Crystal; Space group; System; Method; Result
PdNiGe; P4/nmm, tetragonal; Pd_Ni[0] defect, periodic cell with 24 atoms; DFT-PBEsol; near-Fermi-level density of states (DOS, window half-width ≈ 0.4 eV) 0.217 states/eV per atom
H₂CoO₂; P3̄m1, trigonal; nanosheet, 1-layer-thick film; r2SCAN+rVV10; formation enthalpy -0.97 eV/atom
Ca₂Ta₂O₇; C2/m, monoclinic; -; SG4; "calculated largest energy gap near the Fermi level 4.534 eV; calculated E_LUMO − E_HOMO 4.534 eV"
BaPdP; P-6m2; -; PET-MAD-S 1.6 (machine-learned potential); formation enthalpy -1.10 eV/atom